Simulation summary

Calculations on an O atom (bonded to 2 Ga and 1 Zn; 2.92 Å from the defect) at interstitial H (charge -1; as H on metal; nearest metals Ga at 1.5 Å, Zn at 2.0 Å, Ga at 3.0 Å, Ga at 3.3 Å and Ga at 3.3 Å) in gallium zinc oxide (amorphous, 5 Ga per 1 Zn) with LAK on r2SCAN geometries (remark: such values missed their lab check; a learned potential made the glass; usually not the lowest form at this charge; includes a lasting rearrangement of the glass) yield a NQCC C_Q for ¹⁷O of -5.40 MHz.
With LAK on r2SCAN geometries, we obtain for an O atom (bonded to 1 In, 1 Ga and 1 Zn; 3.05 Å from the defect) at an O vacancy with one H 6.0 Å away (charge -1; as H on metal; the missing O was bonded to 1 In and 2 Ga; the metals nearest to the vacant site are In at 2.0 Å, Zn at 2.3 Å, Ga at 2.5 Å, Ga at 3.0 Å and In at 3.1 Å) in amorphous oxide with a metal composition of In:Ga:Zn = 2:3:1 (remark: such values missed their lab check; a learned potential made the glass; it may ionize in a larger cell; metals trap two of the electrons, and in HSE06 such forms are almost never as stable as charge +1) a NQCC C_Q for ¹⁷O of 3.91 MHz.
Calculations on an O atom (bonded to 1 Ga and 3 Zn; 3.87 Å from the defect) at an O vacancy holding one H (charge +1; as H on metal; the missing O was bonded to 1 Ga and 3 Zn; nearest metals Zn at 1.9 Å, Ga at 2.0 Å, Zn at 2.0 Å, Zn at 2.4 Å and Zn at 3.1 Å) in amorphous Ga-Zn oxide (Ga:Zn = 1:5) with HSE06 on r2SCAN geometries (remark: such values missed their lab check; a learned potential made the glass) yield a NQCC C_Q for ¹⁷O of 2.92 MHz.
With r2SCAN, we obtain for an O atom (bonded to 1 In, 1 Ga and 1 Zn; 3.44 Å from the defect) at an O vacancy holding one H (charge -1; as H on metal; the missing O was bonded to 2 In, 1 Ga and 1 Zn; nearest metals Ga at 2.1 Å, In at 2.1 Å, Zn at 2.5 Å, In at 2.5 Å and In at 3.6 Å) in amorphous oxide with a metal composition of In:Ga:Zn = 3:2:1 (remark: such values missed their lab check; a learned potential made the glass; metals trap two of the electrons, and in HSE06 such forms are almost never as stable as charge +1; includes a lasting rearrangement of the glass) a NQCC C_Q for ¹⁷O of 5.35 MHz and an asymmetry parameter of the nuclear quadrupole interaction of 0.40.
With r2SCAN with semicore states, we obtain for an O atom (bonded to 3 Ga at 1.82 to 1.90 Å) (the lower in coupling of 2 such) in indium gallium oxide (amorphous, 1 In per 5 Ga) (undefected host, quenched structure no. 4) (remark: such values missed their lab check; a learned potential made the glass) a NQCC C_Q for ¹⁷O of 3.91 MHz.
With LAK on r2SCAN geometries, we obtain for an O atom (bonded to 1 In and 2 Ga; 3.12 Å from the defect) at an O vacancy (charge +2; the missing O was bonded to 1 In and 2 Ga; nearest metals Ga at 2.1 Å, Ga at 2.4 Å, Ga at 2.8 Å, In at 3.2 Å and Ga at 3.4 Å) in indium gallium oxide (amorphous, 1 In per 2 Ga) (remark: such values missed their lab check; a learned potential made the glass; includes a lasting rearrangement of the glass) a NQCC C_Q for ¹⁷O of 5.83 MHz.
With r2SCAN with semicore states, we obtain for an O atom (bonded to 3 In and 1 Zn at 1.97 to 2.31 Å) in amorphous In-Ga-Zn oxide (In:Ga:Zn = 4:1:1) (defect-free, quenched sample 5) (remark: such values missed their lab check; a learned potential made the glass) a NQCC C_Q for ¹⁷O of -0.91 MHz.
Calculations on an O atom (bonded to 1 In, 1 Ga and 1 Zn; 3.48 Å from the defect) at interstitial H (charge +1; as a hydroxyl; nearest metals In at 2.7 Å, In at 2.8 Å, Zn at 2.9 Å, Zn at 2.9 Å and Ga at 3.1 Å) in amorphous oxide with a metal composition of In:Ga:Zn = 1:1:2 with HSE06 on r2SCAN geometries (remark: such values missed their lab check; a learned potential made the glass) yield a NQCC C_Q for ¹⁷O of 5.75 MHz.
Calculations on an O atom (bonded to 3 Ga; 3.66 Å from the defect) at an O vacancy (charge +2; the missing O was bonded to 3 Ga; nearest metals Ga at 1.9 Å, Ga at 2.2 Å, Ga at 2.9 Å, Ga at 3.0 Å and Ga at 3.2 Å) in amorphous Ga2O3 with LAK on r2SCAN geometries (remark: such values missed their lab check; a learned potential made the glass; includes a lasting rearrangement of the glass) yield a NQCC C_Q for ¹⁷O of 4.70 MHz.
Calculations on an O atom (bonded to 3 In; 2.63 Å from the defect) at interstitial H (charge -1; as H on metal; nearest metals Zn at 1.6 Å, In at 2.1 Å, In at 2.6 Å, In at 3.0 Å and In at 3.4 Å) in amorphous oxide with a metal composition of In:Ga:Zn = 2:1:2 with LAK on r2SCAN geometries (remark: such values missed their lab check; a learned potential made the glass; usually not the lowest form at this charge) yield a NQCC C_Q for ¹⁷O of 4.59 MHz.
With LAK on r2SCAN geometries, we obtain for an O atom (bonded to 3 In and 1 Zn; 3.60 Å from the defect) at an O vacancy (charge 0; the missing O was bonded to 1 In and 2 Zn; nearest metals Zn at 1.6 Å, Zn at 1.6 Å, In at 1.8 Å, In at 3.1 Å and In at 3.6 Å) in amorphous In-Zn oxide (In:Zn = 5:1) (remark: such values missed their lab check; a learned potential made the glass) a NQCC C_Q for ¹⁷O of 2.18 MHz.
Calculations on an O atom (bonded to 2 In and 2 Ga; 3.33 Å from the defect) at an O vacancy holding two H (charge +2; as one H on metal and a hydroxyl; the missing O was bonded to 1 In, 1 Ga and 2 Zn; nearest metals Zn at 1.9 Å, Zn at 2.0 Å, Ga at 2.2 Å, In at 2.4 Å and Ga at 3.5 Å) in amorphous oxide with a metal composition of In:Ga:Zn = 1:4:1 with HSE06 on r2SCAN geometries (remark: such values missed their lab check; a learned potential made the glass; the structure isn't a minimum in HSE06) yield a NQCC C_Q for ¹⁷O of -2.62 MHz.